First-principles data

Formula  Space group  System  Theory  Remark  N(E) within ~0.2 eV of EF [states/eV per atom]
AuPdCa₂  Fm3̄m, cubic  (110) slab, 7.5 Å thick film  BEEF-vdW  doubtful  0.450
Ir₂RuW₃  P4/mmm, tetragonal  (101) slab, 10.7 Å thick film  r²SCAN  -  0.804
IrLaGe₂  Cmcm, orthorhombic  (001) slab, 8.7 Å thick film  PBEsol  -  0.613
NiCoZr₂  P2₁/m, monoclinic  (010) slab, 8.0 Å thick film  r²SCAN+rVV10  -  0.810